Calculated properties

With HSE12, we obtain for intermetallic IrNi6Au in P4/mmm, #123 a theoretical E_gap of 0.00 eV.